In experiments on CdF2 (fluorite, Fm-3m), the electron affinity is 4 eV (single crystal, photoemission yield). HSE06 gives the (110) facet of tetragonal CdF$_2$ (cadmium fluoride) [P4$_2$/mnm] (thickness t = 10.8 Å) an electron affinity of 4.75 eV.

r2SCAN gives a zirconium-on-tungsten substitution (site 1 of 2) in orthorhombic Ti-Ta-W-Co compound TiTaW$_2$Co$_{12}$ [Amm2] (substituted fraction x = 1/4) a lattice constant a of 5.061 Å, a lattice constant b of 7.159 Å, a lattice constant c of 10.12 Å, a mean distance from the doped site to its 12 nearest neighbours of 2.586 Å and a change in volume per atom of 1.295 %.

r²SCAN0 predicts that orthorhombic FrCuO (francium copper oxide) [Cmcm] has a calculated widest gap near the Fermi level of 2.889 eV and a calculated gap between filled and empty levels of 2.889 eV.

r2SCAN gives Zn substituting for Ag (next to 6 Ag, 4 Au and 2 Pt) in PtAuAg2 [Pmm2] (1 in 16) a density of states within about 0.4 eV of the Fermi level of 0.340 states/eV per atom.

HSE06 predicts that the (001) surface of MnB [Cmcm] (8.8 Å film) has a density of states within about 0.2 eV of the Fermi level of 0.222 states/eV per atom, a spin polarisation near the Fermi level of -6.75 % and a largest spin moment on one atom of 3.500 μB.

r²SCAN+SOC gives hexagonal Au-Ga-Sn compound Au$_2$Ga$_2$Sn(0001) [P6$_3$/mmc] (thickness t = 6.4 Å) (remark: doubtful) a density of states within about 0.2 eV of the Fermi level of 0.507 states/eV per atom.

r²SCAN+SOC predicts that a ruthenium-on-germanium substitution in tetragonal Hf$_3$Ge$_2$ (hafnium germanide) [P4/mbm] (substituted fraction x = 1/12) (remark: doubtful: it includes the strain energy of another functional's geometry) has a substitution energy of 1.46 eV.

HSE12s gives rhombohedral Pd-Ni-Au compound Pd$_2$NiAu(11$\bar{2}$0) [R$\bar{3}$m] (thickness t = 5.5 Å) a calculated band gap of 0.00 eV.

HSE06 gives rhombohedral Cs$_4$BeAs$_2$ (cesium beryllium arsenide) [R$\bar{3}$m] a calculated band gap of 1.46 eV.

PBEsol predicts that ZnCd3O8 [R-3] has an energy of formation of -0.64 eV/atom.

MACE-MPA-0 (machine-learned potential) gives cubic Cu$_2$P (copper phosphide) [Fm$\bar{3}$m] an energy of formation of -0.09 eV/atom.

r2SCAN predicts that an antimony-on-tin substitution in tetragonal SnGe$_5$Si$_2$ [I$\bar{4}$] (substituted fraction x = 1/5) has a substitution energy of 0.78 eV.

HSE06 gives a (001) film of Mg2Pd2Ga3 (about 12 Å thick (on the ordered crystal's own axes)) a calculated band gap of 0.00 eV.

AM05 predicts that orthorhombic Nb-Sn compound Nb$_5$Sn(100) [Cmmm] (thickness t = 9.2 Å) has a density of states within about 0.2 eV of the Fermi level of 0.971 states/eV per atom.

MACE-MPA-0+D3(BJ) (machine-learned potential) gives GaAlInN3 [Cc] a bulk modulus of 171 GPa.

PBEsol gives Se substituting for P (site 2 of 3) in In6P3AsSb2 [Pm] (1 in 6) (remark: doubtful: it includes the strain energy of another functional's geometry) a substitution energy of -0.36 eV.